Nb2O3Br3 in C2 was studied in r²SCAN+rVV10, where its separation ΔE between the top valence band and the next lower band at the hole band edge equals 1.60 eV, its smallest splitting between the lowest and next conduction bands near the conduction band minimum equals 0.22 eV, its minimum splitting between the top two valence bands near the VBM equals 0.98 eV, its minimum in-plane me* equals 0.35 mₑ and its in-plane electron mass anisotropy m*_max/m*_min equals 5.7.
Within r²SCAN+rVV10, averaged at 300 K, beta-gallium(II) selenide in P63/mmc is found to have a mean hole effective mass mh* of 0.38 mₑ. In experiments on it, the hole mass is 0.2 m_e (hexagonal, along c).
ZrGe2F6 in C2/m was studied in r²SCAN+D4, where its average volume per atom equals 15.9 Å^3/atom.
Ge2S3 in P-31m was studied in HSE06, where its computed smallest direct gap equals 2.62 eV.
Cs6W2MoO12 in C2/c was studied in r2SCAN, where its high-frequency dielectric constant equals 2.79, its lowest zone-center optical phonon frequency equals 10 cm^-1 and its highest Γ-point phonon frequency including LO–TO splitting equals 928 cm^-1.
PbGe2Se2 in P-3m1 was studied in r²SCAN+rVV10, where its mass density equals 6.09 g/cm^3, its E_coh equals 3.59 eV atom⁻¹ and its density of states at the Fermi energy equals 0.045 per eV per atom.
phosphoryl nitride in Pna21 was studied in HSE06, where its magnetic moment equals 0.00 Bohr magnetons per atom.
Within HSE06, Pb2GaNbO6 in R3 is found to have a computed smallest direct gap of 4.00 eV and a computed band-gap energy (incl. SOC) of 3.54 eV.